Simulation summary

According to revPBE+D3(BJ), BiNa4Sb3Se8 [R-3m, no. 166] (remark: doubtful: it includes the strain energy of another functional's geometry) has an E_f of -0.68 eV atom⁻¹.

At the PBEsol level, a neutral V_Al center (next to 8 Al and 4 Ta) in Al6TaTi [P4/mmm, no. 123] (32-atom supercell, referenced to the pure elements) shows a formation energy of 2.38 eV.

At the LDA (VWN) level, the (0 1 0) surface of MoW [Cmmm, no. 65] (thickness t = 11.1 Å) (remark: doubtful: it includes the strain energy of another functional's geometry) shows a surface energy of 3.43 J/m².

According to PET-OMat-S (machine-learned potential), a neutral Si vacancy in Hf2Si2PI [P4mm] (24-atom cell, from the pure elements) has a formation energy of 2.06 eV.